Computed values

crystal	space group	system	functional	remark	midgap formation energy [eV]	preferred defect charge q with the electron chemical potential at mid-gap [e]
bixbyite In2O3	Ia-3	interstitial Mg, with the pure elements as reservoirs	rev-vdW-DF2 with HSE06 band edges	a lower state may be missing; not checked against measurements	-3.18	2